DFT results

r2SCAN run on W2NiCu (space group P-3, No. 147) (remark: the magnetic order is undecided) finished: net magnetic moment = 0.0 μB/atom
r2SCAN run on Mo6AgC (space group R-3m, No. 166) finished: net magnetic moment = 0.0 μB/atom
r²SCAN+U run on Ba2BiCoO5 (space group P2_1, No. 4) finished: net magnetic moment = 0.0 μB/atom
r2SCAN run on SmS (space group Fm-3m, No. 225) (remark: 4f moments left out) finished: net magnetic moment = 0.0 μB/atom